crystal	space group	case	theory	remark	result
cubic AlF3	-	neutral fluorine vacancy, 32 atoms/cell	HSE06@PBE	doubtful	net μ_spin per cell 1 Bohr magnetons
KNaSe	No. 216	strontium at the potassium position, 25% Sr doping	DFT-HSE06	doubtful	net μ_spin per cell 0.250 Bohr magnetons; largest single-site spin moment (m_max) 0.008 Bohr magnetons
PbO	-	aluminum at the lead position in a sheet, 25% Al doping	MS2	-	net μ_spin per cell 1 Bohr magnetons; largest single-site spin moment (m_max) 0.157 Bohr magnetons
NaYZnN2	No. 107	antimony at the zinc position, 1 out of 5	DFT-PBE	-	net μ_spin per cell 0.970 Bohr magnetons; largest single-site spin moment (m_max) 0.132 Bohr magnetons
MgZnO2	Cm	neutral Mg vacancy (site 3 of 4), 32-atom cell	DFT-PBE	-	net μ_spin per cell 2 Bohr magnetons; largest single-site spin moment (m_max) 0.381 Bohr magnetons
GeSi3	No. 156	arsenic at the silicon position (site 5 of 9), 1 out of 27	DFT-PBE	doubtful	net μ_spin per cell 0.111 Bohr magnetons; largest single-site spin moment (m_max) 0.007 Bohr magnetons
W2SSe3	No. 156	neutral selenium antisite on the tungsten site (next to 6 Se), 24 atoms/cell	DFT-PBE	-	net μ_spin per cell 0.000 Bohr magnetons; largest single-site spin moment (m_max) 0.000 Bohr magnetons
Sn3N4	P31c	neutral N vacancy (site 2 of 4), 28-atom cell	DFT-PBE	doubtful	net μ_spin per cell 0.247 Bohr magnetons; largest single-site spin moment (m_max) 0.026 Bohr magnetons
WMoO6	No. 6	neutral oxygen vacancy (site 6 of 6), 32 atoms/cell	rVV10	doubtful	net μ_spin per cell 0.222 Bohr magnetons; largest single-site spin moment (m_max) 0.019 Bohr magnetons
WVS2Te2	No. 156	bromine at the tellurium position (next to 3 V), 1 out of 8	PBE+D3(BJ)	-	net μ_spin per cell 1.673 Bohr magnetons; largest single-site spin moment (m_max) 0.373 Bohr magnetons
Ge3Si3N8	R-3m	S substituting for N (next to 3 Ge and 1 Si), 1 in 16	DFT-PBE	doubtful	net μ_spin per cell 0.101 Bohr magnetons; largest single-site spin moment (m_max) 0.012 Bohr magnetons
Y3ScIn4Al4N12	P3m1	neutral In vacancy (site 1 of 2), 24-atom cell	DFT-r2SCAN	doubtful: the cell isn't fully relaxed	net μ_spin per cell 3 Bohr magnetons; largest single-site spin moment (m_max) 0.475 Bohr magnetons
InGa5PSb5	No. 25	silicon at the gallium position (site 1 of 5), 10% Si doping	r2SCAN0	doubtful	net μ_spin per cell 0.000 Bohr magnetons; largest single-site spin moment (m_max) 0.000 Bohr magnetons
Sc2GaAlO6	No. 146	tin at the gallium position, 1 out of 4	DFT-PBEsol	-	net μ_spin per cell 1 Bohr magnetons; largest single-site spin moment (m_max) 0.146 Bohr magnetons
Rb3Mn2Cl7	No. 139	oxygen at the chlorine position (site 3 of 3), 7.14% O doping	DFT-PBE	-	net μ_spin per cell 19 Bohr magnetons
NaLiAl2O4	C2/m	Ba substituting for Na, 1 in 4	DFT-PBEsol	doubtful	net μ_spin per cell 0.278 Bohr magnetons; largest single-site spin moment (m_max) 0.012 Bohr magnetons
Cd2SeTe	No. 31	bismuth at the tellurium position, 12.5% Bi doping	DFT (LDA)	doubtful	net μ_spin per cell 0.000 Bohr magnetons; largest single-site spin moment (m_max) 0.000 Bohr magnetons
ReO3-type WO3	-	neutral hydrogen interstitial defect, 32 atoms/cell	PBEsol+U	-	net μ_spin per cell 0.958 Bohr magnetons; largest single-site spin moment (m_max) 0.814 Bohr magnetons
CsMgF3	Pm-3m	In substituting for Mg, 12.5% In	DFT-PBE	-	net μ_spin per cell 0.999 Bohr magnetons; largest single-site spin moment (m_max) 0.479 Bohr magnetons
FeAs2	No. 58	neutral argon interstitial defect, 24 atoms/cell	DFT-PBEsol	-	net μ_spin per cell 1.969 Bohr magnetons; largest single-site spin moment (m_max) 0.580 Bohr magnetons
In6AsSb5	P-4m2	Cd substituting for In (site 3 of 3), 1 in 12	MS2	doubtful	net μ_spin per cell 0.133 Bohr magnetons; largest single-site spin moment (m_max) 0.014 Bohr magnetons
SiGeO4	No. 30	gallium at the germanium position, 1 out of 4	revPBE+D3(BJ)	-	net μ_spin per cell 0.970 Bohr magnetons; largest single-site spin moment (m_max) 0.163 Bohr magnetons
Cs3RbBr2I2	R-3m	S substituting for I, 1 in 8	DFT-PBEsol	-	net μ_spin per cell 1 Bohr magnetons
MgCr2O4	No. 141	neutral oxygen vacancy, 28 atoms/cell	DFT-PBEsol	-	net μ_spin per cell 0.000 Bohr magnetons; largest single-site spin moment (m_max) 2.785 Bohr magnetons
SiO2	No. 119	silver at the silicon position (site 1 of 2), 20% Ag doping	DFT-PBEsol	-	net μ_spin per cell 1 Bohr magnetons; largest single-site spin moment (m_max) 0.312 Bohr magnetons
Sc3InN4	Cmmm	C substituting for N (next to 2 In and 4 Sc), 1 in 16	DFT (LDA)	doubtful: the moment doesn't fit the electron count, so bands are partly filled on this k-mesh	net μ_spin per cell 0.672 Bohr magnetons; largest single-site spin moment (m_max) 0.182 Bohr magnetons
rock-salt MgO	-	bismuth at the magnesium position, 12.5% Bi doping	DFT-HSE06	doubtful	net μ_spin per cell 0.111 Bohr magnetons; largest single-site spin moment (m_max) 0.033 Bohr magnetons
epsilon-FeSi	No. 198	cobalt at the iron position, 25% Co doping	DFT (LDA)	doubtful: the moment doesn't fit the electron count, so bands are partly filled on this k-mesh	net μ_spin per cell 2.065 Bohr magnetons; largest single-site spin moment (m_max) 0.637 Bohr magnetons
Nb2O5	-	neutral Nb vacancy (5-fold site) in a sheet, 28-atom cell	DFT-PBEsol	-	net μ_spin per cell 3 Bohr magnetons; largest single-site spin moment (m_max) 0.593 Bohr magnetons
Cs2SiAs2	Ibam	Sn substituting for As, 12.5% Sn	DFT-PBE	-	net μ_spin per cell 0.996 Bohr magnetons; largest single-site spin moment (m_max) 0.337 Bohr magnetons
InGaZnO4	No. 160	nitrogen at the oxygen position (next to 3 In and 1 Zn), 25% N doping	DFT-PBEsol	-	net μ_spin per cell 1 Bohr magnetons; largest single-site spin moment (m_max) 0.576 Bohr magnetons
RbLaS2	R-3m	neutral La vacancy, 28-atom cell	DFT-r2SCAN	-	net μ_spin per cell 3 Bohr magnetons; largest single-site spin moment (m_max) 0.341 Bohr magnetons